First-principles data

LC-ωPBE-D3(BJ)/SMD//B3LYP-D4 with no outer waters and a literature proton hydration energy gives the electrode reaction [Fe(CN)2(H2O)4]⁺ + e⁻ = [Fe(CN)2(H2O)4] in aqueous solution (ligand, in any protonation state: cyanide) (remark: the same calculation in ωB97M-V/SMD missed its lab check; the method's mean absolute error on like measurements is 0.44 V) a standard electrode potential vs SHE of 1.45 V.